Simulation summary

compound; symmetry; case; method; remark; result
Al2 Be1 Ga1 Ge1 N5; Cmc2₁, orthorhombic; -; DFT-r2SCAN; -; "density 4.52 g/cm³; energy above competing phases 33 meV/atom; cohesive energy 5.22 eV/atom"
Mg1 Ni1; Cmcm, orthorhombic; (010) surface plane, sites: 2; the study of adsorption in the RPA (on RPBE's orbitals and structures); -; "energy of H on one atom less that at its best other site, in the RPA 0.05 eV; energy of CO on one atom less that at its best other site, in the RPA 0.18 eV"
VSbO4; C2/c; -; r2SCAN+rVV10; -; volume 13 Å³ per atom
KNa(HNO3)4(NO3)2; P1; -; derived from HSE06, and from the study of self-trapping (r2SCAN+rVV10, with the carrier's self-interaction removed), with any spin-orbit correction; -; theoretical band gap, with any spin-orbit shift, less the depth of the self-trapped hole's level 2.03 eV
Ca1 Hf4 O9; P1̄, triclinic; -; DFT-HSE06; -; theoretical least direct gap 5.95 eV
Nb8 O24 Sn1 Sr3; P1̄, triclinic; -; DFT-r2SCAN; -; "density 5.24 g/cm³; energy above competing phases 16 meV/atom; cohesive energy 6.54 eV/atom"
Ti7Rh10Ga3; C2/m; (100) surface; RPBE; -; adsorption energy of CO by RPBE -1.37 eV
Al2 O4 V1; Imma, orthorhombic; (101) surface plane; DFT-r2SCAN; may be polar; surface energy 1.1 J/m²
C3 N1 Ti3 V1; Pmmm, orthorhombic; (102) surface plane; DFT-r2SCAN; -; surface energy 1.6 J/m²
Ni21 Pt5 Ta5 Te10; I4, tetragonal; -; DFT-r2SCAN; -; energy of formation -0.3 eV per atom
Ra3Hf8N12; P-3m1; -; DFT-r2SCAN; -; theoretical band gap 0.0 eV
As4S4; C2/c; (112) surface; r2SCAN+rVV10; -; surface energy 0.2 J/m²
Hf3PtSb7; Pnma; -; DFT-r2SCAN; -; "density 10.30 g/cm³; energy above competing phases 35 meV/atom; cohesive energy 4.36 eV/atom; states at Fermi level 0.28 per eV per atom"
Zr4Pt13Au3; P-3m1; -; DFT-PBEsol; -; "density 18.03 g/cm³; states at Fermi level 0.13 per eV per atom"
Si24O48(O2); P4/mmm; -; DFT-r2SCAN; the magnetic order is undecided; net moment 0.0 μB per atom
C1 Mg2 V2; P3̄m1, trigonal; (0001) surface plane; DFT (LDA); -; surface energy 0.8 J/m²
As1 Mo1 O5; Cc, monoclinic; -; r2SCAN+U; -; energy of formation -1.7 eV per atom
KB3CN2; Cmcm; -; DFT-HSE06; -; theoretical band gap 1.2 eV
Ag3 Hg2 Sc1; C2/m, monoclinic; -; DFT-r2SCAN; -; volume 19 Å³ per atom
Al1 Ga16 Os6 Sc6; Fm3̄m, cubic; He interstitial; DFT-r2SCAN; -; "binding energy of one added He atom -0.46 eV; volume that one added He atom takes up 5.6 Å³; change of the cell's net moment with one He atom added 0.00 μB"
H1 N31 Si16 Zn16; P1, triclinic; -; r2SCANh; -; theoretical band gap 3.1 eV
Nd2YSbO7; C2221; -; DFT-PBEsol; -; energy of formation -2.9 eV per atom
SiC3; I-42d; (102) surface; band alignment in G0W0 (on r2SCAN's bands); a learned potential puts a cut that couldn't be used 0.67 J/m² lower; "ionisation energy by G0W0 at the most stable face 6.90 eV; electron affinity by G0W0 4.22 eV"
H10 O16 S1 V8; P1̄, triclinic; -; DFT-r2SCAN; -; volume 9 Å³ per atom